Computed values

Ga$_2$Nb$_6$C (space group P4/mmm); HSE12s; calculated band gap 0.00 eV
PdBaTe (space group F-43m); B1WC; calculated band gap 1.61 eV